Calculated properties

Calculations on 6R-CaGe2 (R-3m) with MACE-MPA-0 (machine-learned potential) yield an average volume per atom of 23.7 Å³/atom.
Calculations on barium tin hafnium oxide (BaSnHf2O6) (P4/mmm) (at 5 GPa) with LDA yield an average volume per atom of 13.4 Å³/atom.
With PBE+rVV10L, we obtain for BiSbS3 (Cm) a calculated lowest direct bandgap of 0.619 eV.
Calculations on ordered Sn0.2Ge0.4Si0.4 (Cm) with SevenNet-0 (machine-learned potential) yield a θD from elastic constants of 248.7 K.
Calculations on Ga2TeSe (R3m) (at 2 GPa) with PBE+D3(BJ) yield a lattice constant a of 3.889 Å, a cell length c of 23.54 Å, a calculated density of 5.590 g/cm3, a mean NN distance of 2.494 Å, a minimum first-shell distance around Te of 2.616 Å and a maximum distance from Te to its first-shell neighbors of 2.616 Å.
Calculations on ZnPbPAs (P3m1) with GGA-PBEsol yield a second-order elastic constant C44 of 14.50 GPa.
With GGA-PBEsol, we obtain for Ti2V4TaNbSi8 (Amm2) a maximum distance from Ta to its first-shell neighbors of 2.997 Å.
Calculations on MgZnGe2O6 (R3) (-2.4% uniaxial strain along [11-20]) with GGA-PBEsol (remark: doubtful) yield a harmonic mean of the directional hole effective masses of 2.153 m₀.
Calculations on Cs2LiSbI6 (Fm-3m) (at 3 GPa) with r²SCAN (remark: without LO-TO splitting) yield a maximum zone-center phonon frequency (no LO-TO splitting) of 253 1/cm.
With SevenNet-l3i5 (machine-learned potential), we obtain for FeSi-type OsSi (P213) a Hill-averaged shear modulus GH of 61.97 GPa, a Young's modulus E in the Hill approximation of 162.7 GPa, a second-order elastic constant C11 of 185.9 GPa, a second-order elastic constant C12 of 124.5 GPa, a second-order elastic constant C44 of 98.80 GPa and a Hill-averaged Poisson ratio of 0.313.
With LDA, we obtain for tungsten oxide (WO3) (P4/nmm) (remark: doubtful) a harmonic mean of the directional hole effective masses of 1.648 m₀.
Calculations on ordered MoS1.5Te0.5 (P-3m1) with HSE06@PBE yield a calculated lowest direct bandgap of 1.814 eV.
Calculations on scandium indium gallium selenide (Sc2InGaSe6) (P-3m1) with GGA-PBE yield a ΔHf of -0.89 eV/atom.
Calculations on double perovskite Ba2ScNbO6 (Fm-3m) with GGA-PBE yield a lowest zone-center optical phonon frequency (negative if imaginary) of 88.34 1/cm, an average ε∞ of 5.183, a directionally averaged long-wavelength refractive index of 2.277 and a birefringence Δn (ne − no) of 0.000.
Calculations on tin lead sulfide (SnPbS2) (R-3m) with HSEsol (remark: doubtful: it includes the strain energy of another functional's geometry) yield a total-energy difference E − E(ordered P4/mmm) of 6.248 meV/atom.
Calculations on LaCrBC (P41) with GGA-PBE yield a largest single-site spin moment (m_max) of 2.100 μ_B.
Calculations on ScTaO4 (P-4m2) (at 9 GPa) with GGA-PBEsol yield an average volume per atom of 10.0 Å³/atom.
With RPBE, we obtain for L12 Ni3Ge (Pm-3m) a calculated band gap of 0.00 eV.
Calculations on HgZnSTe (P3m1) with LDA yield a ΔHf of -0.32 eV/atom.
Calculations on a freestanding sheet of CrAsS4 (+0.75% biaxial strain in its plane) with GGA-PBEsol (remark: not the ground state; doubtful: the k-mesh, or the interpolation on it, may be too coarse) yield a magnetization M of 0.48 Bohr magnetons per atom.
With LDA, we obtain for a freestanding sheet of PtSSe (remark: doubtful) an IP of 6.24 eV.
Calculations on ordered Cd0.625Hg0.375Te (Pm) (Pm order with 50% unlike pairs) with r²SCAN yield an average volume per atom of 35.4 Å³/atom.
With rVV10, we obtain for HfSnN2F2 (P-4m2) a ΔHf of -1.73 eV/atom.
With GGA-PBE, we obtain for In2NAs (Pmn21) (+3.6% biaxial strain in the (001) plane) a lattice constant a of 4.007 Å, a lattice constant b of 7.310 Å, a cell length c of 6.191 Å, a calculated density of 5.834 g/cm3, a mean NN distance of 2.336 Å and a minimum first-shell distance around In of 2.228 Å.